Computed values

LDA on r2SCAN+rVV10 geometries predicts that a freestanding (110)-oriented ZrO2 thin film 8 cation layers thick, cut from the ferroelectric orthorhombic Pca2_1 phase (polar axis along c, 1 O replaced by NH on each surface per 37 Å² cell) (remark: not checked against measurements; sensitive to the arrangement of H) has an absolute difference in E_vac between the top and bottom surfaces of 0.01 eV.
PBEsol on r2SCAN+rVV10 geometries predicts that an m-HfO2 (001) slab in vacuum (P21/c, 6 cation layers) (26 Å² surface cell, 4 H2O added to each of the top and bottom faces) (remark: not checked against measurements; some molecules are loosely bound and turn easily; sensitive to the arrangement of H) has an absolute difference in E_vac between the top and bottom surfaces of 0.01 eV.
PBEsol on r2SCAN+rVV10 geometries gives a free-standing (001) film of 6 cation layers cut from tetragonal (P42/nmc) Hf0.5Zr0.5O2 (indexed on a 3.6 × 3.6 × 5.2 Å cell, Hf and Zr in alternate planes, with 1 HF taken up on each face per 26 Å² cell) (remark: not checked against measurements; the film left that phase as it relaxed, and what it became depends on the search; sensitive to the arrangement of H) an absolute difference in E_vac between the top and bottom surfaces of 0.00 eV.